1. ye'elimite (Ca4Al6O12(SO4)) (space group I-43m): r2SCAN + SOC Δ_SO 0.014 eV, spin splitting of the valence band 0.00 meV, energy separation of the spin-split conduction bands 0.00 meV
2. Cd2GeSe4 (space group I-4): r2SCAN + SOC Δ_SO 0.36 eV, spin splitting of the valence band 0.00 meV, coefficient α of the SOC-induced valence-band spin splitting 0.07 eV Å, energy separation of the spin-split conduction bands 0.00 meV, conduction-band spin-splitting coefficient α 0.06 eV Å